Simulation summary

crystal, symmetry, case, theory, EB referred to the valence-band maximum (VBM) [eV]
Zr3SiO8, "I-42m, #121", Zr 3d5/2 core level, HSE06 hybrid DFT, 178.22